Computed values

| Formula | Space group | System | Theory | Remark | Heat of formation [eV/atom] |
|---|---|---|---|---|---|
| MgCrF6 | R-3 | - | HSE06 hybrid DFT | doubtful: it includes the strain energy of another functional's geometry | -3.01 |
| cubic Au$_2$Al$_3$Zn | Pn-3m, #224 | - | MACE-MPA-0 (machine-learned potential) | - | -0.36 |
| tetragonal V$_2$Cr$_3$ | I4/mmm, #139 | - | LAK | doubtful: it includes the strain energy of another functional's geometry | 0.28 |
| Co3Ni7 | Amm2 | - | r2SCAN meta-GGA | doubtful: it includes the strain energy of another functional's geometry | -0.01 |
| monoclinic AlAsS$_2$ | P2/c, #13 | - | PET-OMAD-S (machine-learned potential) | - | -0.57 |
| K2TiWN4 | I-4 | - | MACE-MPA-0 (machine-learned potential) | - | -0.86 |
| tetragonal Cr$_3$FeS$_4$ | I-42m, #121 | - | r2SCAN meta-GGA | doubtful: the cell isn't fully relaxed | -0.57 |
| cubic LiNbIrTl | F-43m, #216 | - | vdW-DF-C09 | - | -0.14 |
| monoclinic Cs$_3$PSeS$_2$ | Cm, #8 | Cm ordering, 33% unlike pairs | vdW-DF3-opt1 | doubtful: it includes the strain energy of another functional's geometry | -1.06 |
| trigonal Sn$_4$GeS$_4$Se$_6$ | P3m1, #156 | - | OFR2 | doubtful: it includes the strain energy of another functional's geometry | -0.37 |
| rhombohedral LiRhS$_2$ | R-3m, #166 | - | RPA@r2SCAN | doubtful: it includes the strain energy of another functional's geometry | -0.95 |
| orthorhombic Nb$_3$InC | Cmcm, #63 | - | DFT (PBEsol) | - | -0.36 |